## GaAl₃O₆ (space group Pna2₁, orthorhombic)
Boltzmann equation in r²SCAN results
share of the lattice thermal conductivity that is tunnelling between modes at 300 K by the Boltzmann equation in r2SCAN: 12.72 %
ratio of the best direction's lattice thermal conductivity to the worst's at 300 K by the Boltzmann equation in r2SCAN: 1.26
lattice thermal conductivity in its worst direction at 300 K by the Boltzmann equation in r2SCAN: 6.06 W/(m K)
mean width of the phonons, as a share of their frequency, at 300 K by the Boltzmann equation in r2SCAN: 1.42 %
mean lattice thermal conductivity at 300 K by the Boltzmann equation in r2SCAN: 6.59 W/(m K)
mean lattice thermal conductivity in r2SCAN at 300 K in grains of 20 nm: 3.1 W/(m K)

## silver indium sulfide (AgInS₂) (space group Pna2₁, orthorhombic), temperature: 300
r²SCAN+rVV10 results
lattice thermal conductivity along c at 300 K by the Boltzmann equation in r2SCAN: 0.80 W/(m K)

## Sc₃TiN₄ (space group Pm-3m, cubic), spin-orbit: if heavy
r²SCAN results
phonon-limited resistivity at 300 K along the best direction in r2SCAN, with any correction for spin-orbit coupling: 28.30 μΩ cm
ratio of the highest to the lowest resistivity by direction in r2SCAN, with any correction for spin-orbit coupling: 1.00
phonon-limited resistivity at 77 K by Ziman's formula: 2.24 μΩ cm
rise of the phonon-limited resistivity with temperature at 300 K in r2SCAN, with any correction for spin-orbit coupling: 0.436 % per K
Drude lifetime of the electrons at 300 K in r2SCAN, with any correction for spin-orbit coupling: 8.8 fs
plasma energy in r2SCAN, with any correction for spin-orbit coupling: 4.43 eV

## Fe₃PdN(310) surface (space group Pm-3m, cubic)
r²SCAN results
work function: 4.1 eV